Substitutional Fe on the Ta site (Fe<sub>Ta</sub>) in rock-salt TaC was studied in PBEsol (remark: it may have changed its form; not checked against measurements), where its E<sub>f</sub>(ε) − E<sub>f</sub>(0) for biaxial strain ε = -2% in the (001) plane equals -294 meV.